Calculated properties

Task: estimate the PBE+D3(BJ) result for a tin-on-indium substitution (next to 1 P and 3 Sb) in In3PSb2 in No. 156 (on 1 of 12 sublattice sites).
Answer: density of electronic states g(E) within roughly 0.4 eV on either side of the Fermi level 0.123 states/eV per atom

Q: What does DFT-PBEsol give for a neutral vacancy on the silicon sublattice (site 2 of 2) in Si2CGe in No. 26 (32-atom supercell)?
A: The density of electronic states g(E) within roughly 0.4 eV on either side of the Fermi level is 0.134 states/eV per atom.